DFT results

* amorphous Al2O3 layer between (110)-oriented tungsten electrodes with an additional 6.2 oxygen atoms per square nanometre, Al atom (bonded to 6 O at 1.76 to 2.17 Å; bonded to the added O; 3.6 Å into the amorphous Al2O3 from the electrode's outer plane) at interstitial O (1.4 Å outside the electrode's outer plane) in a stack: r2SCAN ΔSCF (remark: atoms' shifts narrowly missed their lab check; one small model of the interface; the stack has a lower, rebuilt form; the oxide's binding energies are probably too high) Fermi-level-referenced Al 2p binding energy (calibrated with one measured line) 75.23 eV